Task: estimate the r2SCAN+rVV10 result for Sb_5/(2×2)-O/Ru(0001) (θ_O = 0.25 ML, O at hcp sites) (most stable configuration found, no reaction with the surface) (remark: this method missed its lab check; rests on an intact structure that is metastable against reacting with the surface; the slab's magnetism may be an artefact).
Answer: energy to split into adsorbed clusters of 3 and 2 atoms -0.84 eV

Q: What does rev-vdW-DF2 give for a 5-atom Mn cluster on bare Si(100), with buckled dimers (p(2×2)) (lowest form found, unreacted with the surface) (remark: the same calculation in r2SCAN+rVV10 missed its lab check; an atom lies within the surface; includes a change of depth between the clusters; the flat form isn't level)?
A: The energy to split into adsorbed clusters of 3 and 2 atoms is 0.71 eV.